Cu3AlTe4 (space group Pmn21)
functional: r2SCAN
charge-current spin polarization P_j (majority spin positive): 0.00 %
minimum plasma energy ħω_p over all directions: 2.68 eV
maximum plasma frequency over all directions: 3.08 eV
resistivity–MFP product: 22.9 10⁻¹⁶ Ω m²
product of bulk resistivity and mean free path along the most favourable axis: 20.3 10⁻¹⁶ Ω m²
ρλ figure of merit along the least favorable axis: 28.7 10⁻¹⁶ Ω m²

1T-molybdenum disulfide (space group #164)
functional: r2SCAN+rVV10
charge-current spin polarization P_j (majority spin positive): 0.00 %
root mean square Fermi velocity: 4.46 10⁵ m/s
minimum plasma energy ħω_p over all directions: 1.96 eV
resistivity–MFP product: 21.0 10⁻¹⁶ Ω m²
product of bulk resistivity and mean free path along the most favourable axis: 16.0 10⁻¹⁶ Ω m²
ρλ figure of merit along the least favorable axis: 55.3 10⁻¹⁶ Ω m²